{"formula": "CsCl-type ruthenium monosilicide", "sg": "Pm-3m", "xc": "optB88-vdW", "change in equilibrium volume relative to rev-vdW-DF2 [%]": 1.5}
{"formula": "D022 titanium trialuminide", "xc": "r2SCAN+rVV10", "change in equilibrium volume relative to rev-vdW-DF2 [%]": -1.4}